Calculated properties

GGA-PBEsol predicts that In6PAs4Sb in P3m1 has a shear modulus (Hill average) of 24.55 GPa, a Young's modulus (Hill average) of 63.97 GPa, an elastic constant C11 of 88.29 GPa, an elastic constant C12 of 41.17 GPa, an elastic constant C13 of 30.30 GPa and an elastic constant C33 of 106.7 GPa. GGA-PBEsol gives Ca2Rh3 intermetallic in Immm a density of states within about 0.2 eV of the Fermi level of 1.047 states/eV per atom, a spin polarisation near the Fermi level of -7.82 %, a shear modulus (Hill average) of 34.51 GPa, a Young's modulus (Hill average) of 92.81 GPa, a largest spin moment on one atom of 0.259 μB and a Drude plasma energy (mean over directions) of 4.880 eV. GGA-PBEsol gives YHgO6I in P312 a lowest optical phonon at the zone centre (negative if imaginary) of -26.65 cm⁻¹, a mean electronic relative permittivity of 4.534, a long-wavelength refractive index (mean over directions) of 2.129 and a birefringence (extraordinary less ordinary index) of -0.151. vdW-DF3-opt2 gives the calcium lead oxide Ca2Pb3O8 in C2/m (at 15 gigapascals) a calculated band gap of 1.3 eV.